Computed values

formula, space group, case, theory, result
BaLa5S8, I-4, -, TM, volume per atom 24.2 Å³/atom
monoclinic Cu2HgCdMg4Se8, Pm, -, PET-MAD-S 1.6 (machine-learned potential), formation enthalpy -0.85 eV per atom
Li7Cu, Cmmm, +4.5% shear strain between [010] and [100], PBEsol, average distance from each atom to its closest neighbor 2.700 Å; shortest Li nearest-neighbour distance 2.597 Å; maximum first-shell bond length around lithium 3.371 Å
monoclinic GaFe2AgTe4, C2, -, PET-OMat-S (machine-learned potential), energy relative to the ordered I-42m structure 3.440 meV per atom